SbP₅ (Cm, No. 8), Ge replacing P (GeP) (site 2 of 5), site fraction 1/30 | r2SCAN+D3(BJ) | lattice constant a 12.96 Å | lattice constant b 3.525 Å | length of lattice vector c 5.633 Å | mean dopant–neighbour distance over the 3 closest atoms 2.428 Å | relative change in mean atomic volume -1.029 %
Nb14ZnSn (P4/mmm), neutral Nb vacancy (site 3 of 5), 32-atom cell | HSE12s | near-Fermi-level density of states (DOS, window half-width ≈ 0.4 eV) 0.743 states/eV per atom
YZr5N6 (C2/m) | HSE06 | calculated VBM–CBM gap 0.00 eV
KNaMg₂Bi₂ (P4mm, No. 99) | PET-MAD-S 1.6+D3(BJ) (machine-learned potential) | bulk modulus B0 25 GPa
InPb₂I₅ (Fmmm, No. 69), neutral vacancy on the I sublattice (VI) (14-fold site), 32 atoms per supercell, pure elements as reference | r2SCAN | E_f 2.28 eV
(110)-oriented YFeF₆ surface (Fm3̄m, No. 225), film thickness 8.7 Å | HISS | magnetization M 0.62 μ_B/atom
Ir3Rh (I4/mmm), (100) surface, 9.5 Å film | BEEF-vdW | near-Fermi-level density of states (DOS, window half-width ≈ 0.2 eV) 1.197 states/eV per atom
La2Cu2Ga (Immm), (100) surface, 6.4 Å film | HSE06 (remark: doubtful: it includes the strain energy of another functional's geometry) | surface energy per unit area 0.97 J/m2
CdHg3Ge2Te8 (C2) | AM05 (remark: doubtful: it includes the strain energy of another functional's geometry) | mixing energy relative to Hg₂GeTe₄ and Cd₂GeTe₄ in the I4̄2m structure -0.060 meV atom⁻¹
Pb₆SeS₂Br₆ (C2/m, No. 12) | MACE-MPA-0 (machine-learned potential) (remark: doubtful: it includes the strain energy of another functional's geometry) | mixing energy relative to Pb₂SeBr₂ and Pb₂SBr₂ in the R3̄m structure -0.063 meV atom⁻¹
Bi2In2Te3S3 (Pm) | r2SCAN+D3(BJ) | mixing energy relative to BiInS₃ and BiInTe₃ in the R3m structure 40.85 meV atom⁻¹
Cd₂SSe (Pmm2, No. 25) | PBEsol | lattice constant a 4.214 Å | lattice constant b 12.67 Å | length of lattice vector c 5.947 Å
PtNi3 (R-3m), (10-10) surface, 5.3 Å film | BEEF-vdW (remark: doubtful: it includes the strain energy of another functional's geometry) | surface energy per unit area 1.90 J/m2
(100)-oriented CdZn₂SSe₂ surface (I4̄m2, No. 119), film thickness 4.0 Å | HISS | E_vac − E_CBM 3.06 eV
CaPd₄Sn₂ (I4/mcm, No. 140) | r2SCAN | near-Fermi-level density of states (DOS, window half-width ≈ 0.4 eV) 0.372 states/eV per atom
Y₆GeP₂Se₃ (P1̄, No. 2), neutral vacancy on the Se sublattice (VSe) (site 1 of 2), 36 atoms per supercell, pure elements as reference | r2SCAN+rVV10 | E_f 4.83 eV
In₅Se₆ (C2/m, No. 12) | PBEsol | near-Fermi-level density of states (DOS, window half-width ≈ 0.4 eV) 0.254 states/eV per atom
ZrRuNiIn (F-43m) | HSE12s | near-Fermi-level density of states (DOS, window half-width ≈ 0.2 eV) 0.613 states/eV per atom | average vF 4.418 10⁵ m/s
CaYAuGe (F-43m), Ga substituting for Ge, 1 in 8 | r2SCAN | lattice constant a 7.185 Å | mean dopant–neighbour distance over the 8 closest atoms 3.141 Å | relative change in mean atomic volume 0.044 %
Sc₂WBiO₈ (Cmmm, No. 65) | mBEEF | near-Fermi-level density of states (DOS, window half-width ≈ 0.4 eV) 0.112 states/eV per atom
CeNiAs (P6̄m2, No. 187), Sb replacing As (SbAs), site fraction 1/8 | PBEsol | ΔE_sub 0.98 eV
HfZr3CN3 (Pm-3m), neutral N vacancy, 32-atom cell | optPBE-vdW | near-Fermi-level density of states (DOS, window half-width ≈ 0.4 eV) 0.323 states/eV per atom
TiNi₂ (P6₃/mmc, No. 194), Co replacing Ni (CoNi) (site 1 of 2), site fraction 1/24 | r2SCAN | ΔE_sub 0.40 eV
(112̄0)-oriented SrNi₂F₆ surface (P3̄1m, No. 162), film thickness 10.4 Å | WC | largest atomic spin magnetic moment 1.687 μ_B